Calculated properties

## ZrTiSnSe6 (P3m1), Ga substituting for Sn, 1 in 4
SCAN results
calculated E<sub>gap</sub> (HOMO-LUMO): 0.000 eV

## monoclinic Ga<sub>2</sub>KRbH<sub>2</sub> (Cm, No. 8)
SevenNet-l3i5+D3(BJ) (machine-learned potential) results
V/N: 22.2 Å3/atom

## cubic Laves phase Ni<sub>2</sub>Zr
PBEsol+DMFT results
maximum dynamically screened moment of a d shell in the paramagnetic state: 0.054 Bohr magnetons
largest instantaneous d-shell moment m<sub>inst</sub>: 1.050 Bohr magnetons
quasiparticle mass enhancement factor m*/m<sub>b</sub>: 1.201

## monoclinic Pt<sub>2</sub>V<sub>2</sub>S<sub>3</sub>Se<sub>5</sub> (Cm, No. 8), phosphorus substituting for sulfur (P<sub>S</sub>) (site 2 of 3), 1/6 substitution
HSE06+D3(BJ) results
calculated largest energy gap near the Fermi level: 0.304 eV
calculated E<sub>gap</sub> (HOMO-LUMO): 0.304 eV
net spin magnetization integrated over the cell: 3 Bohr magnetons
largest single-site spin moment (m<sub>max</sub>): 1.203 Bohr magnetons

## Be$_{2}$HgZnS$_{4}$ (010) (Cm, no. 8), 7.3 Å thick film
HSE results
calculated band gap: 3.34 eV

## hexagonal CuKTe (P-6m2, No. 187)
HSE results
electron effective mass: 0.17 m_e

## VMo2TaS8 (Pmm2), neutral Mo vacancy (site 2 of 2), 24-atom cell, from the pure elements
rVV10 results
remark: doubtful: the cell, or its vacuum, may be too small for this result
E<sub>f</sub>: 4.42 eV

## tetragonal Au<sub>2</sub>RhSc (I-4m2, No. 119)
BLYP results
remark: doubtful: it includes the strain energy of another functional's geometry
formation energy per atom: -0.61 eV atom⁻¹

## tetragonal Bi<sub>2</sub>CuPd<sub>9</sub> (P4/mmm, No. 123), neutral bismuth-site vacancy (V<sub>Bi</sub>), calculated in a cell of 24 atoms
r²SCAN results
density of states within about 0.4 eV of the Fermi energy: 0.824 states/eV per atom

## cubic AgLaFr<sub>2</sub>Br<sub>6</sub> (Fm-3m, No. 225), neutral lanthanum self-interstitial (La<sub>i</sub>), calculated in a cell of 40 atoms
TASK results
net spin magnetization integrated over the cell: 1 Bohr magnetons
largest single-site spin moment (m<sub>max</sub>): 0.345 Bohr magnetons

## half-Heusler IrNbGe
DD-r2SCANH results
calculated largest energy gap near the Fermi level: 1.187 eV
calculated E<sub>gap</sub> (HOMO-LUMO): 1.187 eV

## (311)-oriented cubic Mg<sub>2</sub>Si surface, film 17.2 angstroms in thickness
HSE12s results
ionisation energy: 3.92 eV